Simulation summary

## low-density amorphous structure of InGaZnO4 at 4.75 grams per cubic centimetre, Ga atom (with a share of the trapped electrons; neighbours O at 1.77, 1.89, 1.90 and 1.92 Å; nearest metal Ga at 2.70 Å; 2.16 Å from the defect) at an O vacancy (charge 0; the missing O was bonded to 1 In, 2 Ga and 1 Zn; nearest metals Ga at 1.6 Å, In at 2.1 Å, Ga at 2.2 Å, Zn at 2.5 Å and Ga at 2.9 Å)
r2SCAN meta-GGA results
remark: a learned potential made the glass
change in s-orbital occupation in the atomic sphere relative to the same atom in the defect-free structure: 0.05